Simulation summary

r2SCAN gives the (100) surface of Fr5Br4I (space group Immm) (7.9 Å film) an ionization potential (IP) of 5.3 eV.
r2SCAN+rVV10 predicts that the (010) surface of LiC2HO2 (space group P-1) (4.7 Å film) has an ionization potential (IP) of 6.5 eV.
TM gives the (010) surface of Hf2N2Se (space group Immm) (12.3 Å film) an ionization potential (IP) of 5.3 eV.
HSE06 gives the (010) AgCd₂GaSe₄ surface (space group Cm) (8.4 Å film) an ionization potential (IP) of 6.1 eV.
vdW-DF3-opt1 predicts that the (110) K₂Pt surface (space group Fm3̄m) (10.6 Å film) has an ionization potential (IP) of 3.3 eV.
HSE06 gives the (101̄0) face of cesium hexachloroplumbate(IV) (space group P3̄m1) (6.3 Å film) an ionization potential (IP) of 7.3 eV.
WC predicts that the (010) BaCuBiTe₃ surface (space group P2₁/m) (13.2 Å film) has an ionization potential (IP) of 4.2 eV.
PBEsol predicts that the (110) Lu₂Zr₂O₇ surface (space group C2/m) (5.4 Å film) has an ionization potential (IP) of 6.5 eV.
PBEsol gives the (100) Ca₂CdBi₂ surface (space group Cmc2₁) (4.7 Å film) an ionization potential (IP) of 4.4 eV.
HSE06 predicts that the (110) copper germanium selenide surface (space group Cmc2₁) (11.7 Å film) has an ionization potential (IP) of 5.6 eV.
PBEsol predicts that an ultrathin sheet of Zr₃S₂Se₄ has an ionization potential (IP) of 5.7 eV.
rVV10 predicts that an ultrathin sheet of ZrS₂I₂ (space group C2/m) (4 layers) has an ionization potential (IP) of 6.1 eV.
BEEF-vdW predicts that the (100) YZnSbO surface (space group P4/nmm) (8.1 Å film) has an ionization potential (IP) of 3.3 eV.
N12 predicts that the (010) Bi₃SbSe₆ surface (space group P2₁/m) (4.1 Å film) has an ionization potential (IP) of 5.0 eV.
LDA gives the (010) yttrium sesquisulfide surface (space group Pnma) (5.7 Å film) an ionization potential (IP) of 5.9 eV.
vdW-DF2 predicts that the (11-20) surface of Mg2CdHgTe4 (space group P3m1) (6.9 Å film) has an ionization potential (IP) of 5.5 eV.